Computed values

a regular Ge-Ge bond near the interface of GeO2 on Ge(001), 1.1 Å into the Ge from interface 1 by hybrid DFT (HSE06) (remark: one site in one model; shallow levels aren't counted) → stable defect charge state q from VBM to CBM of Ge 0.00 e